Relaxed structures from a DFT study of the reaction O-ZrCl3* + H2O → O-ZrCl2(OH)* + HCl (co-reactant's ligand exchange; following O-H* + ZrCl4 → O-ZrCl3* + HCl; the grafted Zr is bonded to two O and one OH of the surface) on hydroxylated monoclinic HfO2(-111), with 2.3 terminal OH and 2.3 bridging OH per nm²

They can include metastable forms, forms that only their symmetry keeps from distorting, and reference structures, such as a clean host or a free molecule. Many lattices were held, and may come from another functional. Learned potentials proposed many of the starting structures, and made any amorphous part.

A slab (3 Cl, 13 H, 36 Hf, 79 O and 1 Zr atoms), relaxed in r2SCAN+rVV10 with the first 45 atoms held:
132
Lattice="11.8704 0 0 -4.9449 11.0328 0 0 0 27.5" pbc="T T F"
H 5.751 0.775 6.004
H 0.148 4.439 6
H 6.411 8.122 6.001
O 6.536 0.742 6.556
O 0.933 4.409 6.553
O 7.196 8.091 6.554
H 7.313 2.317 6.789
H 1.708 5.995 6.787
H -3.897 9.674 6.787
O 7.827 3.063 7.194
O 2.221 6.74 7.193
O -3.384 10.418 7.194
O 10.59 0.437 7.717
O 4.985 4.115 7.717
O -0.62 7.793 7.717
O 4.18 0.523 7.891
O -1.425 4.201 7.891
O 4.84 7.878 7.891
O 1.743 1.992 8.309
Hf 9.5 2.307 8.263
O 8.008 5.67 8.308
Hf 3.895 5.984 8.263
O 2.403 9.348 8.307
Hf -1.71 9.662 8.263
Hf 6.26 0.164 8.485
O 8.253 0.694 8.528
Hf 3.756 2.563 8.468
Hf 0.655 3.841 8.484
O 2.648 4.372 8.528
Hf -1.849 6.241 8.467
Hf 6.92 7.519 8.484
O -2.957 8.05 8.527
Hf 4.416 9.918 8.467
Hf 0.508 0.409 8.787
Hf 6.774 4.087 8.787
Hf 1.168 7.764 8.787
O 5.817 2.115 9.188
O 0.213 5.793 9.187
O 6.478 9.47 9.187
O -0.555 2.245 9.378
O 5.71 5.923 9.378
O 0.105 9.6 9.378
O 8.502 3.201 9.728
O 2.897 6.879 9.728
O -2.708 10.556 9.728
O 3.71 2.783 10.446
O -1.895 6.459 10.429
O 4.356 10.133 10.431
O 6.607 0.16 10.794
O 1.027 3.835 10.799
O 7.272 7.504 10.767
O 0.201 0.302 10.937
O 6.47 3.97 10.945
O 0.87 7.662 10.94
Hf 5.476 1.99 11.321
Hf -0.1 5.658 11.291
Hf 6.148 9.331 11.282
Hf -0.264 2.294 11.531
Hf 6.002 5.957 11.54
O 4.212 0.407 11.599
O -1.387 4.099 11.562
O 4.882 7.766 11.589
Hf 0.384 9.65 11.565
O 9.623 1.689 11.687
Hf 8.513 3.502 11.744
O 4.032 5.353 11.71
Hf 2.91 7.169 11.741
O -1.581 9.039 11.697
Hf -2.707 10.845 11.75
Hf 8.357 0.126 11.978
Hf 2.782 3.78 12.03
Hf -2.853 7.472 11.969
O 1.769 1.791 12.347
O 8.032 5.481 12.328
O 2.428 9.16 12.336
O 7.234 1.944 12.534
O 1.644 5.647 12.512
O -3.987 9.293 12.484
O -1.059 6.676 12.831
O 5.185 10.347 12.83
O 4.55 2.908 12.929
O -0.254 2.63 13.54
O 6.001 6.262 13.563
O 0.423 9.981 13.616
O 8.844 3.569 13.894
O 3.21 7.266 13.915
O -2.44 10.836 13.905
O 2.425 3.701 14.102
O -3.192 7.327 14.059
O 3.072 11.014 14.109
Hf 1.439 1.699 14.471
Hf 7.738 5.376 14.483
Hf 2.153 9.053 14.451
O 0.006 5.102 14.745
O 6.236 8.756 14.722
Hf 7.677 1.98 14.762
O 6.511 3.769 14.814
Hf 1.992 5.636 14.801
Hf -1.119 6.888 14.791
Hf -3.639 9.266 14.784
Hf 5.166 10.581 14.786
O 0.235 0.095 14.961
Hf 4.488 3.272 14.963
Hf -1.238 3.508 15.039
Hf 5.018 7.158 15.037
O 0.911 7.491 15.023
Hf -0.725 10.812 15.096
O 9.736 1.563 15.229
O 5.692 1.316 15.258
O -1.547 8.881 15.323
O 3.24 1.659 15.372
O 4.059 5.303 15.36
O -2.337 5.352 15.558
O 3.907 9.052 15.659
O 0.424 2.725 16.077
O 6.689 6.386 16.079
O 1.142 10.01 16.169
H 0.951 3.467 16.486
H 7.21 7.112 16.515
O 1.734 5.012 16.715
O 7.958 8.707 16.709
O 7.706 1.907 16.777
H 0.876 9.294 16.767
H 2.513 4.904 17.271
H -3.17 8.785 17.317
H 3.329 9.797 17.315
Zr 6.264 0.934 17.472
Cl 4.887 3.159 17.547
Cl -1.139 10.879 17.657
O 2.835 10.271 18.023
H 3.402 10.429 18.787
Cl 6.445 1.152 19.858

A slab (3 Cl, 13 H, 36 Hf, 79 O and 1 Zr atoms), relaxed in r2SCAN+rVV10 with the first 45 atoms held:
132
Lattice="11.8704 0 0 -4.9449 11.0328 0 0 0 27.5" pbc="T T F"
H 5.751 0.775 6.004
H 0.148 4.439 6
H 6.411 8.122 6.001
O 6.536 0.742 6.556
O 0.933 4.409 6.553
O 7.196 8.091 6.554
H 7.313 2.317 6.789
H 1.708 5.995 6.787
H -3.897 9.674 6.787
O 7.827 3.063 7.194
O 2.221 6.74 7.193
O -3.384 10.418 7.194
O 10.59 0.437 7.717
O 4.985 4.115 7.717
O -0.62 7.793 7.717
O 4.18 0.523 7.891
O -1.425 4.201 7.891
O 4.84 7.878 7.891
O 1.743 1.992 8.309
Hf 9.5 2.307 8.263
O 8.008 5.67 8.308
Hf 3.895 5.984 8.263
O 2.403 9.348 8.307
Hf -1.71 9.662 8.263
Hf 6.26 0.164 8.485
O 8.253 0.694 8.528
Hf 3.756 2.563 8.468
Hf 0.655 3.841 8.484
O 2.648 4.372 8.528
Hf -1.849 6.241 8.467
Hf 6.92 7.519 8.484
O -2.957 8.05 8.527
Hf 4.416 9.918 8.467
Hf 0.508 0.409 8.787
Hf 6.774 4.087 8.787
Hf 1.168 7.764 8.787
O 5.817 2.115 9.188
O 0.213 5.793 9.187
O 6.478 9.47 9.187
O -0.555 2.245 9.378
O 5.71 5.923 9.378
O 0.105 9.6 9.378
O 8.502 3.201 9.728
O 2.897 6.879 9.728
O -2.708 10.556 9.728
O 3.712 2.78 10.447
O -1.897 6.459 10.428
O 4.354 10.129 10.432
O 6.61 0.164 10.797
O 1.024 3.828 10.794
O 7.271 7.502 10.768
O 0.203 0.302 10.936
O 6.47 3.969 10.945
O 0.871 7.666 10.942
Hf 5.481 1.99 11.317
Hf -0.103 5.658 11.291
Hf 6.149 9.328 11.283
Hf -0.265 2.289 11.531
Hf 5.999 5.957 11.543
O 4.216 0.411 11.603
O -1.386 4.097 11.565
O 4.882 7.766 11.596
Hf 0.39 9.65 11.568
O 9.619 1.69 11.686
Hf 8.514 3.505 11.741
O 4.03 5.351 11.701
Hf 2.906 7.171 11.748
O -1.574 9.041 11.704
Hf -2.704 10.845 11.746
Hf 8.36 0.123 11.982
Hf 2.773 3.787 12.018
Hf -2.851 7.472 11.97
O 1.774 1.79 12.348
O 8.033 5.48 12.329
O 2.427 9.162 12.353
O 7.233 1.95 12.547
O 1.64 5.639 12.497
O -3.98 9.294 12.477
O -1.065 6.673 12.828
O 5.194 10.354 12.827
O 4.559 2.927 12.927
O -0.253 2.611 13.541
O 5.996 6.242 13.565
O 0.428 10.003 13.622
O 8.848 3.568 13.893
O 3.204 7.233 13.908
O -2.443 10.834 13.906
O 2.425 3.706 14.091
O -3.188 7.321 14.061
O 3.08 11.031 14.103
Hf 1.442 1.696 14.475
Hf 7.735 5.379 14.487
Hf 2.16 9.052 14.482
O 0.003 5.092 14.707
O 6.257 8.744 14.694
Hf 7.716 1.982 14.752
O 6.519 3.758 14.849
Hf 1.985 5.639 14.804
Hf -1.115 6.879 14.792
Hf -3.647 9.26 14.785
Hf 5.168 10.567 14.786
Hf 4.478 3.294 14.927
O 0.242 0.09 14.978
Hf -1.226 3.51 15.038
Hf 5.009 7.166 15.036
O 0.899 7.488 14.959
Hf -0.742 10.759 15.082
O 9.738 1.569 15.24
O 5.689 1.332 15.26
O -1.55 8.877 15.321
O 3.261 1.666 15.36
O 4.058 5.293 15.373
O -2.334 5.342 15.562
O 3.946 9.025 15.554
O 0.431 2.725 16.074
O 6.687 6.385 16.076
O 1.191 10.066 16.19
H 0.959 3.472 16.485
H 7.21 7.113 16.51
O 1.683 4.984 16.691
O 7.966 8.682 16.704
O 7.706 1.857 16.808
H 1.146 9.33 16.889
Zr 6.113 1.018 17.293
H -3.161 8.747 17.313
H 2.353 5.07 17.376
Cl 4.897 3.174 17.662
Cl -1.207 10.905 17.659
Cl 1.565 8.137 18.368
H 1.802 9.785 18.833
O 1.957 10.859 18.917
H 2.867 10.974 19.216

A slab (3 Cl, 13 H, 36 Hf, 79 O and 1 Zr atoms), relaxed in r2SCAN+rVV10 with the first 45 atoms held:
132
Lattice="11.8704 0 0 -4.9449 11.0328 0 0 0 27.5" pbc="T T F"
H 5.751 0.775 6.004
H 0.148 4.439 6
H 6.411 8.122 6.001
O 6.536 0.742 6.556
O 0.933 4.409 6.553
O 7.196 8.091 6.554
H 7.313 2.317 6.789
H 1.708 5.995 6.787
H -3.897 9.674 6.787
O 7.827 3.063 7.194
O 2.221 6.74 7.193
O -3.384 10.418 7.194
O 10.59 0.437 7.717
O 4.985 4.115 7.717
O -0.62 7.793 7.717
O 4.18 0.523 7.891
O -1.425 4.201 7.891
O 4.84 7.878 7.891
O 1.743 1.992 8.309
Hf 9.5 2.307 8.263
O 8.008 5.67 8.308
Hf 3.895 5.984 8.263
O 2.403 9.348 8.307
Hf -1.71 9.662 8.263
Hf 6.26 0.164 8.485
O 8.253 0.694 8.528
Hf 3.756 2.563 8.468
Hf 0.655 3.841 8.484
O 2.648 4.372 8.528
Hf -1.849 6.241 8.467
Hf 6.92 7.519 8.484
O -2.957 8.05 8.527
Hf 4.416 9.918 8.467
Hf 0.508 0.409 8.787
Hf 6.774 4.087 8.787
Hf 1.168 7.764 8.787
O 5.817 2.115 9.188
O 0.213 5.793 9.187
O 6.478 9.47 9.187
O -0.555 2.245 9.378
O 5.71 5.923 9.378
O 0.105 9.6 9.378
O 8.502 3.201 9.728
O 2.897 6.879 9.728
O -2.708 10.556 9.728
O 3.712 2.78 10.447
O -1.897 6.459 10.427
O 4.354 10.129 10.432
O 6.609 0.164 10.796
O 1.024 3.828 10.794
O 7.27 7.502 10.768
O 0.203 0.302 10.936
O 6.47 3.969 10.944
O 0.87 7.666 10.942
Hf 5.48 1.991 11.317
Hf -0.103 5.658 11.29
Hf 6.149 9.328 11.283
Hf -0.265 2.289 11.532
Hf 5.998 5.957 11.544
O 4.216 0.411 11.602
O -1.386 4.097 11.565
O 4.882 7.766 11.596
Hf 0.389 9.65 11.568
O 9.619 1.691 11.685
Hf 8.514 3.506 11.741
O 4.029 5.351 11.701
Hf 2.906 7.17 11.748
O -1.574 9.041 11.704
Hf -2.705 10.845 11.746
Hf 8.36 0.123 11.98
Hf 2.772 3.786 12.019
Hf -2.852 7.472 11.97
O 1.774 1.789 12.348
O 8.031 5.481 12.33
O 2.426 9.162 12.351
O 7.233 1.951 12.545
O 1.639 5.639 12.497
O -3.981 9.294 12.477
O -1.066 6.673 12.826
O 5.195 10.355 12.825
O 4.558 2.926 12.927
O -0.253 2.61 13.541
O 5.994 6.245 13.567
O 0.428 10.005 13.622
O 8.848 3.568 13.893
O 3.204 7.232 13.908
O -2.442 10.833 13.906
O 8.025 0 14.1
O 2.424 3.705 14.091
O -3.188 7.322 14.061
Hf 1.443 1.696 14.475
Hf 7.733 5.379 14.488
Hf 2.161 9.052 14.479
Hf 7.717 1.983 14.749
O 0.001 5.092 14.704
O 6.257 8.743 14.694
O 6.518 3.759 14.847
Hf 1.984 5.64 14.804
Hf -1.116 6.879 14.79
Hf -3.648 9.26 14.786
Hf 5.168 10.568 14.783
Hf 4.476 3.295 14.928
O 0.243 0.09 14.977
Hf -1.226 3.51 15.038
Hf 5.006 7.167 15.042
O 0.897 7.489 14.954
Hf -0.742 10.758 15.083
O 9.737 1.569 15.238
O 5.69 1.331 15.261
O -1.551 8.877 15.324
O 3.261 1.665 15.362
O 4.056 5.293 15.373
O 3.948 9.029 15.548
O -2.335 5.342 15.562
O 0.43 2.725 16.073
O 6.686 6.385 16.078
O 1.196 10.068 16.187
H 0.958 3.473 16.485
H 7.208 7.112 16.514
O 1.679 4.981 16.689
O 7.963 8.686 16.706
O 7.707 1.866 16.805
H 1.18 9.329 16.882
Zr 6.119 1.02 17.29
H -3.167 8.754 17.318
H 2.347 5.076 17.375
Cl 4.9 3.173 17.663
Cl -1.195 10.9 17.667
Cl 1.73 8.117 18.31
H 1.897 9.783 18.797
O 2.003 10.854 18.896
H 2.911 11.001 19.189

A slab (3 Cl, 13 H, 36 Hf, 79 O and 1 Zr atoms), relaxed in r2SCAN+rVV10 with the first 45 atoms held:
132
Lattice="11.8704 0 0 -4.9449 11.0328 0 0 0 27.5" pbc="T T F"
H 5.751 0.775 6.004
H 0.148 4.439 6
H 6.411 8.122 6.001
O 6.536 0.742 6.556
O 0.933 4.409 6.553
O 7.196 8.091 6.554
H 7.313 2.317 6.789
H 1.708 5.995 6.787
H -3.897 9.674 6.787
O 7.827 3.063 7.194
O 2.221 6.74 7.193
O -3.384 10.418 7.194
O 10.59 0.437 7.717
O 4.985 4.115 7.717
O -0.62 7.793 7.717
O 4.18 0.523 7.891
O -1.425 4.201 7.891
O 4.84 7.878 7.891
O 1.743 1.992 8.309
Hf 9.5 2.307 8.263
O 8.008 5.67 8.308
Hf 3.895 5.984 8.263
O 2.403 9.348 8.307
Hf -1.71 9.662 8.263
Hf 6.26 0.164 8.485
O 8.253 0.694 8.528
Hf 3.756 2.563 8.468
Hf 0.655 3.841 8.484
O 2.648 4.372 8.528
Hf -1.849 6.241 8.467
Hf 6.92 7.519 8.484
O -2.957 8.05 8.527
Hf 4.416 9.918 8.467
Hf 0.508 0.409 8.787
Hf 6.774 4.087 8.787
Hf 1.168 7.764 8.787
O 5.817 2.115 9.188
O 0.213 5.793 9.187
O 6.478 9.47 9.187
O -0.555 2.245 9.378
O 5.71 5.923 9.378
O 0.105 9.6 9.378
O 8.502 3.201 9.728
O 2.897 6.879 9.728
O -2.708 10.556 9.728
O 3.71 2.78 10.446
O -1.893 6.467 10.433
O 4.357 10.132 10.432
O 6.609 0.16 10.792
O 1.022 3.836 10.794
O 7.277 7.505 10.775
O 0.202 0.301 10.936
O 6.469 3.969 10.944
O 0.869 7.664 10.944
Hf 5.481 1.989 11.315
Hf -0.11 5.664 11.301
Hf 6.15 9.329 11.286
Hf -0.266 2.295 11.529
Hf 6.003 5.958 11.538
O 4.215 0.41 11.6
O -1.391 4.098 11.561
O 4.882 7.766 11.589
Hf 0.389 9.649 11.566
O 9.622 1.69 11.686
Hf 8.511 3.501 11.744
O 4.029 5.35 11.698
Hf 2.908 7.166 11.743
O -1.573 9.043 11.711
Hf -2.706 10.85 11.742
Hf 8.36 0.126 11.981
Hf 2.771 3.786 12.017
Hf -2.841 7.467 11.987
O 1.766 1.797 12.34
O 8.035 5.48 12.328
O 2.432 9.159 12.342
O 7.229 1.943 12.535
O 1.636 5.639 12.507
O -3.976 9.296 12.487
O 5.19 10.353 12.83
O 4.549 2.917 12.925
O -1.062 6.662 12.86
O -0.25 2.641 13.538
O 5.997 6.243 13.556
O 0.443 10.01 13.618
O 8.836 3.559 13.89
O 3.209 7.236 13.897
O -2.445 10.867 13.892
O 2.422 3.704 14.093
O -3.193 7.318 14.079
O 3.078 11.022 14.108
Hf 1.434 1.708 14.47
Hf 7.733 5.372 14.483
Hf 2.174 9.049 14.459
O 6.253 8.748 14.687
Hf 7.69 1.974 14.769
O 6.509 3.762 14.847
O 0.005 5.107 14.776
Hf 1.988 5.639 14.797
Hf -1.123 6.887 14.848
Hf -3.644 9.274 14.767
Hf 5.163 10.568 14.791
Hf 4.482 3.28 14.929
O 0.238 0.097 14.964
Hf -1.243 3.507 15.04
Hf 5.016 7.163 15.025
O 0.919 7.505 14.984
Hf -0.736 10.809 15.05
O 5.672 1.332 15.243
O 9.742 1.565 15.23
O -1.551 8.913 15.263
O 3.239 1.673 15.388
O 4.059 5.293 15.367
O -2.352 5.322 15.559
O 3.938 9.011 15.57
O 0.422 2.727 16.08
O 6.68 6.383 16.075
O 1.204 10.056 16.232
H 0.949 3.471 16.485
H 7.203 7.119 16.495
O 1.739 5.018 16.719
O 7.937 8.693 16.687
O 7.7 1.858 16.788
H 1.016 9.33 16.846
H 2.528 4.92 17.262
H -3.24 8.767 17.348
Zr 6.137 1.019 17.406
Cl -1.271 10.791 17.628
Cl 4.834 3.159 17.66
H -0.988 8.61 17.724
Cl -0.723 7.322 17.79
O 6.639 0.264 19.105
H 2.139 10.906 19.855

A slab (3 Cl, 13 H, 36 Hf, 79 O and 1 Zr atoms), relaxed in r2SCAN+rVV10 with the first 45 atoms held:
132
Lattice="11.8704 0 0 -4.9449 11.0328 0 0 0 27.5" pbc="T T F"
H 5.751 0.775 6.004
H 0.148 4.439 6
H 6.411 8.122 6.001
O 6.536 0.742 6.556
O 0.933 4.409 6.553
O 7.196 8.091 6.554
H 7.313 2.317 6.789
H 1.708 5.995 6.787
H -3.897 9.674 6.787
O 7.827 3.063 7.194
O 2.221 6.74 7.193
O -3.384 10.418 7.194
O 10.59 0.437 7.717
O 4.985 4.115 7.717
O -0.62 7.793 7.717
O 4.18 0.523 7.891
O -1.425 4.201 7.891
O 4.84 7.878 7.891
O 1.743 1.992 8.309
Hf 9.5 2.307 8.263
O 8.008 5.67 8.308
Hf 3.895 5.984 8.263
O 2.403 9.348 8.307
Hf -1.71 9.662 8.263
Hf 6.26 0.164 8.485
O 8.253 0.694 8.528
Hf 3.756 2.563 8.468
Hf 0.655 3.841 8.484
O 2.648 4.372 8.528
Hf -1.849 6.241 8.467
Hf 6.92 7.519 8.484
O -2.957 8.05 8.527
Hf 4.416 9.918 8.467
Hf 0.508 0.409 8.787
Hf 6.774 4.087 8.787
Hf 1.168 7.764 8.787
O 5.817 2.115 9.188
O 0.213 5.793 9.187
O 6.478 9.47 9.187
O -0.555 2.245 9.378
O 5.71 5.923 9.378
O 0.105 9.6 9.378
O 8.502 3.201 9.728
O 2.897 6.879 9.728
O -2.708 10.556 9.728
O 3.71 2.78 10.445
O -1.893 6.467 10.432
O 4.357 10.132 10.432
O 6.609 0.16 10.792
O 1.022 3.836 10.794
O 7.277 7.505 10.775
O 0.202 0.301 10.936
O 6.469 3.969 10.944
O 0.869 7.664 10.944
Hf 5.481 1.989 11.315
Hf -0.11 5.664 11.3
Hf 6.15 9.329 11.286
Hf -0.267 2.295 11.529
Hf 6.003 5.958 11.538
O 4.215 0.41 11.601
O -1.391 4.099 11.56
O 4.882 7.766 11.589
Hf 0.39 9.649 11.567
O 9.622 1.69 11.686
Hf 8.511 3.501 11.744
O 4.029 5.35 11.698
Hf 2.908 7.166 11.743
O -1.573 9.043 11.711
Hf -2.706 10.85 11.742
Hf 8.36 0.126 11.981
Hf 2.771 3.786 12.017
Hf -2.841 7.467 11.987
O 1.766 1.797 12.34
O 8.035 5.48 12.328
O 2.432 9.16 12.342
O 7.229 1.943 12.536
O 1.636 5.639 12.507
O -3.976 9.296 12.486
O 5.19 10.353 12.829
O 4.549 2.917 12.925
O -1.063 6.662 12.86
O -0.25 2.641 13.538
O 5.997 6.242 13.556
O 0.444 10.01 13.619
O 8.836 3.558 13.89
O 3.209 7.236 13.897
O -2.445 10.866 13.893
O 2.422 3.704 14.092
O -3.193 7.318 14.079
O 3.078 11.021 14.108
Hf 1.434 1.708 14.47
Hf 7.733 5.371 14.483
Hf 2.174 9.049 14.46
O 6.253 8.747 14.685
Hf 7.69 1.973 14.768
O 6.509 3.761 14.847
O 0.005 5.107 14.775
Hf 1.987 5.64 14.796
Hf -1.124 6.886 14.847
Hf -3.645 9.274 14.767
Hf 5.163 10.568 14.791
Hf 4.481 3.28 14.93
O 0.237 0.097 14.963
Hf -1.243 3.507 15.039
Hf 5.016 7.164 15.025
O 0.919 7.505 14.983
Hf -0.738 10.809 15.051
O 5.671 1.332 15.245
O 9.742 1.566 15.228
O -1.551 8.911 15.266
O 3.238 1.674 15.387
O 4.059 5.293 15.366
O -2.352 5.322 15.559
O 3.939 9.011 15.57
O 0.422 2.728 16.08
O 6.68 6.383 16.075
O 1.208 10.055 16.236
H 0.949 3.472 16.485
H 7.203 7.117 16.497
O 1.737 5.02 16.719
O 7.935 8.697 16.688
O 7.702 1.853 16.786
H 1.014 9.326 16.845
H 2.526 4.924 17.264
Zr 6.136 1.02 17.407
H -3.246 8.785 17.351
Cl -1.271 10.794 17.624
Cl 4.836 3.162 17.654
H -0.989 8.591 17.717
Cl -0.711 7.308 17.784
O 6.608 0.314 19.134
H 2.034 10.991 19.939

A slab (3 Cl, 13 H, 36 Hf, 79 O and 1 Zr atoms), relaxed in r2SCAN+rVV10 with the first 45 atoms held:
132
Lattice="11.8704 0 0 -4.9449 11.0328 0 0 0 27.5" pbc="T T F"
H 5.751 0.775 6.004
H 0.148 4.439 6
H 6.411 8.122 6.001
O 6.536 0.742 6.556
O 0.933 4.409 6.553
O 7.196 8.091 6.554
H 7.313 2.317 6.789
H 1.708 5.995 6.787
H -3.897 9.674 6.787
O 7.827 3.063 7.194
O 2.221 6.74 7.193
O -3.384 10.418 7.194
O 10.59 0.437 7.717
O 4.985 4.115 7.717
O -0.62 7.793 7.717
O 4.18 0.523 7.891
O -1.425 4.201 7.891
O 4.84 7.878 7.891
O 1.743 1.992 8.309
Hf 9.5 2.307 8.263
O 8.008 5.67 8.308
Hf 3.895 5.984 8.263
O 2.403 9.348 8.307
Hf -1.71 9.662 8.263
Hf 6.26 0.164 8.485
O 8.253 0.694 8.528
Hf 3.756 2.563 8.468
Hf 0.655 3.841 8.484
O 2.648 4.372 8.528
Hf -1.849 6.241 8.467
Hf 6.92 7.519 8.484
O -2.957 8.05 8.527
Hf 4.416 9.918 8.467
Hf 0.508 0.409 8.787
Hf 6.774 4.087 8.787
Hf 1.168 7.764 8.787
O 5.817 2.115 9.188
O 0.213 5.793 9.187
O 6.478 9.47 9.187
O -0.555 2.245 9.378
O 5.71 5.923 9.378
O 0.105 9.6 9.378
O 8.502 3.201 9.728
O 2.897 6.879 9.728
O -2.708 10.556 9.728
O 3.713 2.776 10.447
O -1.898 6.452 10.426
O 4.352 10.126 10.431
O 6.61 0.164 10.8
O 1.021 3.829 10.799
O 7.268 7.501 10.766
O 0.2 0.305 10.939
O 6.471 3.966 10.944
O 0.868 7.664 10.938
Hf 5.481 1.991 11.314
Hf -0.102 5.656 11.287
Hf 6.148 9.328 11.282
Hf 5.998 5.954 11.537
O 4.22 0.41 11.613
Hf -0.269 2.292 11.564
O -1.386 4.096 11.573
O 4.881 7.763 11.598
Hf 0.388 9.648 11.568
O 9.616 1.686 11.688
Hf 8.522 3.504 11.746
O 4.026 5.348 11.694
Hf 2.905 7.163 11.744
O -1.575 9.044 11.695
Hf -2.708 10.851 11.743
Hf 8.361 0.116 11.98
Hf 2.768 3.785 12.018
Hf -2.851 7.478 11.958
O 1.777 1.795 12.341
O 8.034 5.478 12.324
O 2.425 9.151 12.346
O 1.63 5.64 12.504
O -3.982 9.302 12.468
O 7.237 1.95 12.552
O -1.054 6.68 12.822
O 5.186 10.343 12.826
O 4.565 2.93 12.921
O -0.268 2.593 13.574
O 5.99 6.23 13.558
O 0.426 9.977 13.63
O 8.861 3.582 13.925
O 3.191 7.222 13.906
O -2.443 10.831 13.9
O -3.193 7.34 14.033
O 2.429 3.711 14.087
O 3.056 11.001 14.1
Hf 1.426 1.695 14.467
Hf 7.736 5.386 14.472
Hf 2.166 9.037 14.469
Hf 7.706 1.965 14.73
O 6.256 8.728 14.688
O 6.526 3.755 14.848
O -0.011 5.102 14.777
Hf 1.98 5.626 14.813
Hf -1.117 6.905 14.778
Hf -3.648 9.262 14.78
Hf 5.163 10.551 14.786
Hf 4.489 3.288 14.919
O 0.237 0.075 14.976
Hf 5.009 7.155 15.029
O 0.91 7.494 15.036
Hf -1.25 3.521 15.146
Hf -0.744 10.789 15.072
O 9.716 1.522 15.191
O 5.701 1.316 15.271
O 3.268 1.674 15.336
O -1.548 8.888 15.327
O 4.059 5.287 15.377
O -2.358 5.435 15.558
O 3.937 8.999 15.565
O 0.495 2.706 16.06
O 6.683 6.38 16.076
O 1.201 10.052 16.236
H 0.997 3.431 16.517
H 7.206 7.117 16.497
O 1.74 5.033 16.737
O 7.962 8.667 16.697
O 7.72 1.865 16.808
H 0.994 9.354 16.877
H 9.053 2.668 17.236
O 9.786 3.356 17.205
H 2.521 4.962 17.295
H -3.172 8.754 17.309
Zr 6.122 1.02 17.374
H 9.386 4.194 17.473
Cl -1.234 10.914 17.617
Cl 4.895 3.181 17.66
Cl 1.923 10.983 19.372

A slab (3 Cl, 13 H, 36 Hf, 79 O and 1 Zr atoms), relaxed in r2SCAN+rVV10 with the first 45 atoms held:
132
Lattice="11.8704 0 0 -4.9449 11.0328 0 0 0 27.5" pbc="T T F"
H 5.751 0.775 6.004
H 0.148 4.439 6
H 6.411 8.122 6.001
O 6.536 0.742 6.556
O 0.933 4.409 6.553
O 7.196 8.091 6.554
H 7.313 2.317 6.789
H 1.708 5.995 6.787
H -3.897 9.674 6.787
O 7.827 3.063 7.194
O 2.221 6.74 7.193
O -3.384 10.418 7.194
O 10.59 0.437 7.717
O 4.985 4.115 7.717
O -0.62 7.793 7.717
O 4.18 0.523 7.891
O -1.425 4.201 7.891
O 4.84 7.878 7.891
O 1.743 1.992 8.309
Hf 9.5 2.307 8.263
O 8.008 5.67 8.308
Hf 3.895 5.984 8.263
O 2.403 9.348 8.307
Hf -1.71 9.662 8.263
Hf 6.26 0.164 8.485
O 8.253 0.694 8.528
Hf 3.756 2.563 8.468
Hf 0.655 3.841 8.484
O 2.648 4.372 8.528
Hf -1.849 6.241 8.467
Hf 6.92 7.519 8.484
O -2.957 8.05 8.527
Hf 4.416 9.918 8.467
Hf 0.508 0.409 8.787
Hf 6.774 4.087 8.787
Hf 1.168 7.764 8.787
O 5.817 2.115 9.188
O 0.213 5.793 9.187
O 6.478 9.47 9.187
O -0.555 2.245 9.378
O 5.71 5.923 9.378
O 0.105 9.6 9.378
O 8.502 3.201 9.728
O 2.897 6.879 9.728
O -2.708 10.556 9.728
O 3.711 2.782 10.445
O -1.897 6.466 10.433
O 4.36 10.132 10.433
O 6.61 0.163 10.792
O 1.021 3.836 10.8
O 7.28 7.504 10.779
O 0.203 0.298 10.939
O 6.468 3.969 10.944
O 0.871 7.667 10.944
Hf 5.481 1.988 11.315
Hf -0.121 5.67 11.311
Hf 6.157 9.327 11.287
Hf -0.266 2.293 11.525
Hf 6.003 5.961 11.539
O 4.213 0.411 11.594
O -1.392 4.094 11.563
O 4.885 7.767 11.585
Hf 0.39 9.652 11.57
O 9.621 1.688 11.684
Hf 8.509 3.501 11.741
O 4.028 5.352 11.697
Hf 2.911 7.176 11.736
O -1.571 9.041 11.714
Hf -2.704 10.842 11.744
Hf 8.362 0.124 11.981
Hf 2.773 3.784 12.01
Hf -2.831 7.46 12.003
O 1.772 1.793 12.338
O 8.027 5.478 12.334
O 2.433 9.165 12.34
O 7.227 1.943 12.539
O 1.642 5.646 12.504
O -3.976 9.289 12.495
O 5.192 10.346 12.837
O 4.549 2.92 12.925
O -1.07 6.648 12.867
O -0.252 2.614 13.536
O 5.984 6.242 13.564
O 0.446 10.033 13.616
O 8.834 3.555 13.881
O 3.221 7.24 13.885
O -2.45 10.863 13.899
O 2.413 3.71 14.093
O -3.194 7.311 14.098
O 3.081 11.029 14.109
Hf 1.437 1.695 14.459
Hf 7.729 5.37 14.482
Hf 2.167 9.06 14.457
O 0.009 5.088 14.747
Hf 1.987 5.66 14.733
O 6.256 8.746 14.719
Hf 7.693 1.976 14.763
O 6.505 3.761 14.843
Hf -3.639 9.269 14.784
Hf 5.164 10.568 14.799
Hf 4.477 3.29 14.927
Hf -1.127 6.889 14.902
O 0.917 7.509 14.908
O 0.238 0.094 14.978
Hf -1.247 3.508 15.019
Hf 5.011 7.167 15.035
Hf -0.74 10.807 15.068
O 9.737 1.569 15.236
O 5.677 1.333 15.26
O -1.546 8.912 15.276
O 3.243 1.689 15.363
O 4.017 5.295 15.386
O -2.371 5.291 15.573
O 3.933 9.011 15.565
O 0.417 2.718 16.086
O 6.674 6.376 16.083
O 1.184 10.049 16.221
H 0.935 3.425 16.521
H 7.202 7.1 16.513
O -3.873 8.671 16.704
O 7.687 1.874 16.791
O 1.643 5.305 16.762
H 0.944 9.357 16.858
H 0.364 6.187 17.123
O -0.492 6.737 17.094
H 2.412 5.279 17.343
H -3.134 8.792 17.311
Zr 6.127 1.032 17.383
Cl -1.248 10.896 17.604
Cl 4.867 3.186 17.654
H -1.133 6.283 17.653
Cl 1.896 10.948 19.371
